[r2SCAN] Li2CuCl3 (lithium copper chloride) (space group Imm2, orthorhombic): a-axis hole mass mh,a = 1.8 m_0
[r2SCAN] K3InW2O9 (potassium indium tungsten oxide) (space group P-3m1, trigonal): in-plane (ab) hole effective mass = 2.2 m_0, mh* along c = 2.5 m_0
[r2SCAN+U] Li3Ca2MoO6 (lithium calcium molybdenum oxide) (space group C2/m, monoclinic): hole effective mass along a direction 3° from [101] = 23 m_0, mh* along b = 47 m_0
[r2SCAN+rVV10] Ba2SrTe3 (barium strontium telluride) (space group Immm, orthorhombic): mh* along b = 0.62 m_0, a-axis hole mass mh,a = 0.69 m_0, mh* along c = 0.70 m_0
[r2SCAN+rVV10] CsTbGeBr6 (space group P312, trigonal): in-plane (ab) hole effective mass = 14 m_0, mh* along c = 42 m_0
[r2SCAN+U] ZnCoGeO4 (space group P4_122, tetragonal): in-plane (ab) hole effective mass = 2.1 m_0, mh* along c = 16 m_0
[r2SCAN+U+rVV10] InCrBr6 (indium chromium bromide) (space group C2, monoclinic): hole effective mass along a direction 3° from [101] = 1.4 m_0, mh* along b = 3.4 m_0, hole effective mass along a direction 3° from [10−1] = 8.7 m_0
[r2SCAN+rVV10] K3Pm2DyTe6 (space group C2/m): mh* along b = 0.38 m_0, a-axis hole mass mh,a = 0.39 m_0, effective mass of holes along c* = 2.1 m_0
[r2SCAN] LiTaAs2O6 (space group C2, monoclinic): hole effective mass at 17° from the normal to the ab plane = 2.8 m_0, hole effective mass mh* at 17° from [100] = 4.2 m_0, mh* along b = 6.3 m_0
[r2SCAN+rVV10] InSe3 (space group P1): hole effective mass mh* at 3° from [100] = 0.67 m_0, hole band mass in a direction inclined at 13° to [001] = 2.7 m_0, effective mass of holes at 4° to the ac-plane normal = 9.2 m_0
[r2SCAN+U] AgCoF3 (silver cobalt fluoride) (space group R-3c, rhombohedral): in-plane (ab) hole effective mass = 5.7 m_0, mh* along c = 11 m_0
[r2SCAN] Na2Ca3PbO6 (sodium calcium lead oxide) (space group C2/m, monoclinic): effective mass of holes normal to the (100) plane = 2.7 m_0, mh* along b = 3.3 m_0, mh* along c = 3.3 m_0
[r2SCAN+U] Mo5O14 (space group P-1): hole effective mass along [1−10] = 0.44 m_0, hole effective mass along a direction 13° from [110] = 6.7 m_0
[r2SCAN+U] LiFeF3 (lithium iron fluoride) (space group P2_1/m, monoclinic): a-axis hole mass mh,a = 6.8 m_0
[r2SCAN+rVV10] C5H10BrN3O (space group P-1, triclinic): hole effective mass mh* at 3° from [100] = 6.6 m_0, effective mass of holes at 16° to the ac-plane normal = 13 m_0, hole effective mass along a direction 20° from [01−1] = 17 m_0
[r2SCAN+rVV10] PdSiS3 (space group C2/m, monoclinic): hole effective mass along a direction 6° from [10−1] = 1.4 m_0, mh* along b = 2.3 m_0, hole effective mass at 22° from the normal to the ab plane = 4.1 m_0
[r2SCAN+U] MgGaCrO4 (magnesium gallium chromium oxide) (space group P4_122, tetragonal): in-plane (ab) hole effective mass = 12 m_0, mh* along c = 21 m_0
[r2SCAN+rVV10] KNpS2 (potassium neptunium sulfide) (space group R-3m, rhombohedral): in-plane (ab) hole effective mass = 0.71 m_0, mh* along c = 7.6 m_0
[r2SCAN] FrNa2Cu3P2 (francium sodium copper phosphide) (space group R-3m, rhombohedral): in-plane (ab) hole effective mass = 0.37 m_0, mh* along c = 2.1 m_0
[r2SCAN+rVV10] Y2MoTe3O12 (space group Pnma, orthorhombic): mh* along b = 1.5 m_0, mh* along c = 6.3 m_0, a-axis hole mass mh,a = 14 m_0
[r2SCAN+rVV10] C6H9Br2IN2 (space group P-1, triclinic): mh* (7° from b) = 3.7 m_0, hole effective mass mh* at 10° from [100] = 7.3 m_0, hole effective mass at 9° from the normal to the ab plane = 28 m_0
[r2SCAN+rVV10] Na3ScPu2Se6 (space group C2/m): mh* along b = 0.30 m_0, hole effective mass mh* at 4° from [100] = 0.78 m_0, hole effective mass at 4° from the normal to the ab plane = 6.2 m_0
[r2SCAN] RbNa2RhH6 (rubidium sodium rhodium hydride) (space group P-3m1, trigonal): in-plane (ab) hole effective mass = 30 m_0, mh* along c = 13 m_0
[r2SCAN+rVV10] NaH2I (space group Pmmn): a-axis hole mass mh,a = 0.59 m_0, mh* along b = 2.1 m_0